Sc3CuZn2CdSi2 [Amm2] | MS2 (remark: doubtful: it includes the strain energy of another functional's geometry) | formation energy referenced to the P$\bar{6}$2m phases of Sc$_3$CuZn$_3$Si$_2$ and Sc$_3$CuCd$_3$Si$_2$ 5.135 meV atom⁻¹